DFT results

crystal & space group & method & remark & result \\
\hline
rhombohedral La2GeI2 & R-3m, no. 166 & r2SCAN with spin–orbit coupling & The undoped crystal's own electrons and holes change the coefficient by 10 μV/K or more up to 10¹⁹ per cm³ at 600 K and up to 10²⁰ at 900 K, and the second set's often at heavier doping and lower temperature too. Those values, of which some even have their sign reversed, hang on the gap, and on giving electrons and holes the same relaxation time. r2SCAN usually makes a gap too narrow. HSE06 gives these bands a gap of 0.60 eV & intrinsic thermopower at 300 K -475 uV/K; intrinsic thermopower at 600 K -272 uV/K; intrinsic thermopower at 900 K -211 uV/K \\
tetragonal Ta3Ga2 & P4/mbm, no. 127 & r2SCAN with spin–orbit coupling & The undoped crystal's own electrons and holes change the coefficient by 10 μV/K or more up to 10²¹ per cm³ at 300 K, up to 10²¹ at 600 K and up to 10²¹ at 900 K, and the second set's often at heavier doping and lower temperature too. Those values hang on the overlap, and on giving electrons and holes the same relaxation time. HSE06 gives these bands no gap & intrinsic thermopower at 300 K 8 uV/K; intrinsic thermopower at 600 K 17 uV/K; intrinsic thermopower at 900 K 24 uV/K \\
β-vanadium pentoxide & - & r2SCAN with spin–orbit coupling & - & thermopower S (undoped, best-conducting direction, 900 K) -735 uV/K; Seebeck coefficient S of the undoped material at 900 K along the axis of second-highest conductivity -823 uV/K; undoped Seebeck coefficient along the third-best conducting direction at 900 K 1000 uV/K \\
monoclinic BiTe2 & C2/m, no. 12 & r2SCAN with spin–orbit coupling & The undoped crystal's own electrons and holes change the coefficient by 10 μV/K or more up to 10¹⁹ per cm³ at 300 K, up to 10¹⁹ at 600 K and up to 10²⁰ at 900 K, and the second set's often at heavier doping and lower temperature too. Those values hang on the gap, and on giving electrons and holes the same relaxation time. r2SCAN usually makes a gap too narrow. HSE06 gives these bands a gap of 0.15 eV & undoped Seebeck coefficient along the third-best conducting direction at 300 K -10 uV/K; undoped Seebeck coefficient along the third-best conducting direction at 600 K -58 uV/K; undoped Seebeck coefficient along the third-best conducting direction at 900 K -79 uV/K \\